First-principles data

Y3Cu2Zn [P4/mmm] by r2SCAN -> shear modulus μ 36.0 GPa, E-modulus 92.5 GPa, Poisson's ratio 0.28, D_calc 5.95 g/cc, bulk modulus 71.6 GPa, universal anisotropic index 0.08
Ca3SbN [Pm-3m] by r2SCAN -> shear modulus μ 54.1 GPa, E-modulus 126 GPa, Poisson's ratio 0.17, D_calc 3.73 g/cc, bulk modulus 62.7 GPa, universal anisotropic index 0.00
CuF3 [P6322] by r2SCAN -> shear modulus μ 56.0 GPa, E-modulus 141 GPa, Poisson's ratio 0.25, D_calc 4.79 g/cc, bulk modulus 94.2 GPa, universal anisotropic index 0.38
tetragonal Zr5SiSb2 [I4/mcm, no. 140] by r2SCAN -> shear modulus μ 64.5 GPa, E-modulus 165 GPa, Poisson's ratio 0.28, D_calc 7.20 g/cc, bulk modulus 122 GPa, universal anisotropic index 0.31
RhCu2Al4 [Cmmm] by r2SCAN -> shear modulus μ 90.5 GPa, E-modulus 224 GPa, Poisson's ratio 0.24, D_calc 5.63 g/cc, bulk modulus 141 GPa, universal anisotropic index 0.18
tetragonal Pb2KBr5 [I4/mcm, no. 140] by r2SCAN+rVV10 -> shear modulus μ 12.1 GPa, E-modulus 30.6 GPa, Poisson's ratio 0.27, D_calc 5.75 g/cc, bulk modulus 20.9 GPa, universal anisotropic index 0.42 [experimental value: Pb2KBr5 (monoclinic, P21/c): density 5.619 g/cm³]
cubic Cu2LiSi [Fm-3m, no. 225] by r2SCAN -> shear modulus μ 63.1 GPa, E-modulus 161 GPa, Poisson's ratio 0.27, D_calc 5.81 g/cc, bulk modulus 117 GPa, universal anisotropic index 2.5
Fe3Co4 [I4/mmm] by r2SCAN -> shear modulus μ 122 GPa, E-modulus 306 GPa, Poisson's ratio 0.25, D_calc 8.45 g/cc, bulk modulus 203 GPa, universal anisotropic index 0.42
CoMnO4 [C2/m] by r2SCAN+U+rVV10 -> shear modulus μ 45.9 GPa, E-modulus 115 GPa, Poisson's ratio 0.25, D_calc 4.83 g/cc, bulk modulus 42.8 GPa, universal anisotropic index 13
YHf2Pd9 [P4/mmm] by r2SCAN -> shear modulus μ 84.0 GPa, E-modulus 217 GPa, Poisson's ratio 0.29, D_calc 12 g/cc, bulk modulus 172 GPa, universal anisotropic index 0.19
HfRuTe [F-43m] by r2SCAN -> shear modulus μ 66.8 GPa, E-modulus 175 GPa, Poisson's ratio 0.31, D_calc 11 g/cc, bulk modulus 157 GPa, universal anisotropic index 0.01
CoN [F-43m] by r2SCAN -> shear modulus μ 54.9 GPa, E-modulus 151 GPa, Poisson's ratio 0.37, D_calc 6.30 g/cc, bulk modulus 198 GPa, universal anisotropic index 0.67